Computed values

According to r²SCAN+rVV10, CaFeO2(OH) in P-3m1 has a ρ_calc of 3.52 g cm⁻³, an energy relative to the most stable decomposition products of 57 meV atom⁻¹ and a cohesive energy per atom of 5.09 eV per atom.
According to DFT (r2SCAN), IrF5 in Cmc21 has a ρ_calc of 4.91 g cm⁻³, an energy relative to the most stable decomposition products of 9 meV atom⁻¹ and a cohesive energy per atom of 3.52 eV per atom.
According to r²SCAN+D4, La3SbO3F3 in R-3m has a ρ_calc of 5.90 g cm⁻³ and an energy relative to the most stable decomposition products of 39 meV atom⁻¹.
According to DFT (r2SCAN), Re2Cr3C3 in P-6m2, #187 has a ρ_calc of 11.61 g cm⁻³, an energy relative to the most stable decomposition products of 177 meV atom⁻¹, a cohesive energy per atom of 5.91 eV per atom and a total DOS at the Fermi energy of 0.53 per eV per atom.
According to DFT (r2SCAN), SrCu2O2 in I41/amd has a ρ_calc of 5.62 g cm⁻³, an energy relative to the most stable decomposition products of 29 meV atom⁻¹ and a cohesive energy per atom of 4.58 eV per atom. As measured, SrCu2O2 (I41/amd) has a density of 5.51 g/cm³ (single crystal, direct density measurement).
At the DFT (PBE) level, copper(III) oxide in R-3c, #167 shows a ρ_calc of 5.95 g cm⁻³, an energy relative to the most stable decomposition products of 120 meV atom⁻¹, a cohesive energy per atom of 3.64 eV per atom and a total DOS at the Fermi energy of 0.42 per eV per atom.
According to DFT (r2SCAN), PdSr2Ge2O7 in C2/c, #15 has a ρ_calc of 5.19 g cm⁻³ and a cohesive energy per atom of 5.10 eV per atom.
At the r²SCAN+rVV10 level, Rh2Sb in Fm-3m shows a ρ_calc of 10.18 g cm⁻³, an energy relative to the most stable decomposition products of 25 meV atom⁻¹, a cohesive energy per atom of 5.13 eV per atom and a total DOS at the Fermi energy of 0.40 per eV per atom.
At the DFT (r2SCAN) level, BaSrRu2O6 in I4/mmm shows a ρ_calc of 6.91 g cm⁻³, an energy relative to the most stable decomposition products of 30 meV atom⁻¹, a cohesive energy per atom of 5.36 eV per atom and a total DOS at the Fermi energy of 0.24 per eV per atom.
According to r²SCAN+rVV10, BeNiUTe in P2_1/m, #11 has a ρ_calc of 9.33 g cm⁻³, an energy relative to the most stable decomposition products of 163 meV atom⁻¹, a cohesive energy per atom of 4.85 eV per atom and a total DOS at the Fermi energy of 0.48 per eV per atom.
According to DFT (PBE), double perovskite ReCoSr2O6 has a ρ_calc of 6.88 g cm⁻³ and a cohesive energy per atom of 5.55 eV per atom.
According to r²SCAN+U, RuCrSr2O6 in R-3, #148 has a ρ_calc of 5.99 g cm⁻³ and an energy relative to the most stable decomposition products of -60 meV atom⁻¹.